FeCoNi2 in F-43m, No. 216 | GGA-PBEsol | formation energy: 0.0 eV/atom
Cs2AuBiBr6 in P4/mmm, No. 123 | PBE+D3(BJ) (remark: doubtful: it includes the strain energy of another functional's geometry) | formation energy: -1.2 eV/atom
Pb2SnTiO6 in P4mm, No. 99 | GGA-PBEsol | formation energy: -1.9 eV/atom
delafossite AuAlO2 in R-3m, No. 166 | SevenNet-l3i5 (machine-learned potential) | formation energy: -1.6 eV/atom
ZnCd3S4 in Pm, No. 6, P1 order with 42% unlike pairs | GGA-PBEsol | formation energy: -0.7 eV/atom
NbTiS4 in P-3m1, No. 164 | r2SCAN+D3(BJ) | formation energy: -1.4 eV/atom
ZnMn2O4 in I41/a, No. 88 | GGA-PBEsol (remark: not the ground state) | formation energy: -1.6 eV/atom [experiment: ZnMn2O4 (hetaerolite, I41/amd): formation enthalpy -1337 kJ/mol (298.15 K)]
HgBe3S2Se2 in Pmm2, No. 25 | LDA (remark: doubtful: it includes the strain energy of another functional's geometry) | formation energy: -0.7 eV/atom
WPF in P-6m2, No. 187 | LDA (remark: doubtful: it includes the strain energy of another functional's geometry) | formation energy: -0.5 eV/atom
KScHf2O6 in Pmm2, No. 25 | MACE-MPA-0 (machine-learned potential) | formation energy: -3.3 eV/atom
SnHg2SeTe2 in P-3m1, No. 164 | r²SCAN | formation energy: -0.2 eV/atom
ZnSnO3 in C2/m, No. 12 | GGA-PBEsol | formation energy: -1.6 eV/atom
Al3P2As in P3m1, No. 156 | PET-OMAD-S (machine-learned potential) | formation energy: -0.5 eV/atom
InTe in F-43m | PET-MAD-S 1.6 (machine-learned potential) | formation energy: -0.2 eV/atom [experiment: InTe (I4/mcm): formation enthalpy -17.2 kcal/mol (298 K)]
Al4SbN3 in Cm, No. 8 | GGA-PBEsol | formation energy: -0.7 eV/atom
BP in P63/mmc | PBE+D3(BJ) | formation energy: 0.0 eV/atom [experiment: BP (cubic, F-43m): formation enthalpy -0.629 eV/atom (295 K, from violet phosphorus)]
ZnO in P63/mmc, No. 194 | MACE-MPA-0+D3(BJ) (machine-learned potential) | formation energy: -1.3 eV/atom [experiment: ZnO (P63mc): formation enthalpy -348.28 kJ/mol, or -1.8048 eV/atom (298.15 K)]
Cd6SeS2Te3 in P31m, No. 157 | LDA | formation energy: -0.4 eV/atom
CaFe9Si2 in I41/amd | GGA-PBE | formation energy: -0.2 eV/atom
filled skutterudite LaOs4As12 | LAK (remark: doubtful: it includes the strain energy of another functional's geometry) | formation energy: -0.4 eV/atom
ZnSiO3 in Imm2, No. 44 | GGA-PBEsol | formation energy: -2.2 eV/atom [experiment: ZnSiO3 (phase not stated): formation enthalpy -294.6 kcal/mol (298 K)]
MnVAs2 in P-3m1, No. 164 | GGA-PBEsol | formation energy: -0.4 eV/atom
Mg2Hg3SeTe4 in R3m | vdW-DF-cx | formation energy: -0.4 eV/atom
Rb3ZnCl5 in I4/mcm, No. 140 | LDA (remark: doubtful: it includes the strain energy of another functional's geometry) | formation energy: -2.0 eV/atom
WP2 in P63/mmc, No. 194 | GGA-PBEsol | formation energy: -0.4 eV/atom
Hf3Ti2N5 in R-3m, No. 166 | revPBE (remark: doubtful: it includes the strain energy of another functional's geometry) | formation energy: -1.5 eV/atom
Cu3Se2Te in P3m1 | GGA-PBE (remark: doubtful: it includes the strain energy of another functional's geometry) | formation energy: -0.1 eV/atom
YHfCu2Si4 in P4mm, No. 99 | optB88-vdW | formation energy: -0.4 eV/atom
Al7P4As2Sb in Cm, No. 8 | SevenNet-l3i5 (machine-learned potential) | formation energy: -0.5 eV/atom
TiVCN in P3m1, No. 156 | GGA-PBEsol | formation energy: -0.8 eV/atom
W2P in I41/amd | PET-OMat-S (machine-learned potential) | formation energy: 0.4 eV/atom
Ge2Ga2O5 in P-3m1, No. 164 | r²SCAN (remark: doubtful: it includes the strain energy of another functional's geometry) | formation energy: -1.2 eV/atom